{"formula": "Y2FeZnC", "sg": "P4/mmm, tetragonal", "case": "+2.4% [110] uniaxial strain", "xc": "GGA-PBEsol", "near-Fermi-level density of states (DOS, window half-width ≈ 0.2 eV) [states/eV per atom]": 0.420, "E_strained − E_unstrained [meV atom⁻¹]": 3.310, "σ_uniaxial (tensile > 0) [GPa]": 2.578}
{"formula": "Zr2CuAs4", "sg": "P-4m2, tetragonal", "case": "(001) in-plane biaxial strain of +1.5%", "xc": "r2SCAN meta-GGA", "lowest zone-center optical phonon frequency (negative if imaginary) [cm^-1]": 84.74}